Ag$_6$Ga (C2/m, monoclinic) was studied in rev-vdW-DF2 (remark: doubtful: it includes the strain energy of another functional's geometry), where its ΔE$_f$ equals -0.01 eV per atom. Within HSE06, Ca$_2$Rh$_3$Pd (R$\bar{3}$m, rhombohedral) is found to have a ΔE$_f$ of -0.52 eV per atom. Cs2GeP2 (Ibam) was studied in PET-MAD-S 1.6 (machine-learned potential), where its ΔE$_f$ equals -0.53 eV per atom. Experimentally, Ni3Si (β', cubic, Pm-3m) has a formation enthalpy of -35.5 kcal/mol. Within MACE-MPA-0 (machine-learned potential), Ni$_3$Si (Fm$\bar{3}$m, cubic) is found to have a ΔE$_f$ of -0.36 eV per atom. Ti3Al5 (P4/mmm) was studied in r2SCAN+SOC (remark: doubtful: it includes the strain energy of another functional's geometry), where its ΔE$_f$ equals -0.33 eV per atom. YInOSe2 (P4/nmm) was studied in TPSS (remark: doubtful: it includes the strain energy of another functional's geometry), where its ΔE$_f$ equals -1.85 eV per atom. ordered CdSe$_{0.125}$Te$_{0.875}$ (P$\bar{4}$2m, tetragonal) was studied in r2SCAN, where its ΔE$_f$ equals -0.59 eV per atom. CuRh2Al (Fm-3m) was studied in OFR2, where its ΔE$_f$ equals -0.51 eV per atom. Within r2SCAN, V2B (I4/mcm) is found to have a ΔE$_f$ of -0.61 eV per atom. Be$_2$Si$_2$P$_3$Sb (C2, monoclinic) was studied in HSE06 (remark: doubtful: it includes the strain energy of another functional's geometry), where its ΔE$_f$ equals -0.28 eV per atom. Pb$_2$Sn$_2$S$_3$Te (Amm2, orthorhombic) was studied in rVV10, where its ΔE$_f$ equals -0.54 eV per atom. LaAuOS (P4/nmm) was studied in r2SCAN, where its ΔE$_f$ equals -2.09 eV per atom. Within SevenNet-l3i5 (machine-learned potential), ScTiAu$_2$ (Pmma, orthorhombic) is found to have a ΔE$_f$ of -0.61 eV per atom. Ba$_3$LaO$_4$ (C2/m, monoclinic) was studied in vdW-DF2, where its ΔE$_f$ equals -3.01 eV per atom. Within r2SCAN+D3(BJ)-ATM, Ca8CdPd3 (P422) is found to have a ΔE$_f$ of -0.43 eV per atom. Within HSE06+D3(BJ), HfZr$_3$SeTe$_7$ (Pm, monoclinic) is found to have a ΔE$_f$ of -1.10 eV per atom. Sc2As (P4/nmm) was studied in MACE-MPA-0 (machine-learned potential), where its ΔE$_f$ equals -0.96 eV per atom. Within r2SCAN, AuInS$_2$ (P$\bar{4}$m2, tetragonal) is found to have a ΔE$_f$ of -0.40 eV per atom. Within rVV10, CaGeCl4 (C2/m) is found to have a ΔE$_f$ of -1.82 eV per atom. Within PET-OMAD-S (machine-learned potential), Sn$_3$Sb$_2$Se$_6$ (P$\bar{3}$1m, trigonal) is found to have a ΔE$_f$ of -0.30 eV per atom. Pb$_4$O$_2$F$_2$IBr (Cmm2, orthorhombic) was studied in LDA (remark: doubtful: it includes the strain energy of another functional's geometry), where its ΔE$_f$ equals -1.66 eV per atom. In4AsP3 (Pm-3m) was studied in PBEsol, where its ΔE$_f$ equals -0.03 eV per atom. Within LDA, ordered BeTe$_{0.5}$Se$_{0.5}$ (Cmmm, orthorhombic) is found to have a ΔE$_f$ of -0.50 eV per atom. LiCaBN$_2$ (I$\bar{4}$m2, tetragonal) was studied in PBEsol, where its ΔE$_f$ equals -1.03 eV per atom. LiSr2CuAs2 (P-6m2) was studied in HSE06 (remark: doubtful: it includes the strain energy of another functional's geometry), where its ΔE$_f$ equals -1.05 eV per atom. Sc2TiN2 (R-3m) was studied in PBEsol, where its ΔE$_f$ equals -1.63 eV per atom. SrSn$_2$Ge$_2$ (P$\bar{3}$m1, trigonal) was studied in r2SCAN, where its ΔE$_f$ equals -0.26 eV per atom. YGaN$_2$ (P2/m, monoclinic) was studied in r2SCAN, where its ΔE$_f$ equals -0.93 eV per atom. Experimentally, CuGaSe2 (I-42d) has a formation enthalpy of -316.6 kJ/mol. Within LDA, chalcopyrite CuGaSe2 (I-42d) is found to have a ΔE$_f$ of -0.45 eV per atom. Sn$_2$TiS$_3$Se$_3$ (P3m1, trigonal) was studied in r2SCAN+D3(BJ), where its ΔE$_f$ equals -0.80 eV per atom. Within MS1, SrAg3Ga2 (P6/mmm) is found to have a ΔE$_f$ of -0.31 eV per atom. Within PBEsol, CdTi$_4$SnC$_2$ (P$\bar{6}$m2, hexagonal) is found to have a ΔE$_f$ of -0.73 eV per atom.